DFT results

compound & space group & case & functional & result \\
\hline
Hf$_{2}$ZrTi$_{3}$H$_{6}$ & #6 & +2.4% strain applied along the [001] axis & DFT (PBE) & cell parameter a 5.625 Å; length of lattice vector b 3.102 Å; unit cell dimension c 7.952 Å; mass density 7.181 g/cm^3; mean nearest-neighbor separation 1.927 Å; shortest center-to-vertex distance in the H coordination polyhedron 1.880 Å \\
Lu$_{2}$ScAlO$_{6}$ & #87 & at a pressure of 4 GPa & r2SCAN meta-GGA & V/N 10.7 Å3/atom \\
Cd$_{2}$PCl & #160 & ε$_{biax}$ = +1.6% in the (0001) plane & vdW-DF-cx & strain energy 4.280 meV/atom; average in-plane stress (σ$_{xx}$ + σ$_{yy}$)/2 (tensile > 0) 1.522 GPa \\
SnP & I4mm & -1% biaxial strain in the (001) plane & DFT (PBEsol) & calculated band gap 0.00 eV \\